Calculated properties

tetragonal Be8Zn2Li3B3O16 [P-4]
functional: a fit to the RPA's screening (on r2SCAN's bands)
screening parameter: 1.51 Å⁻¹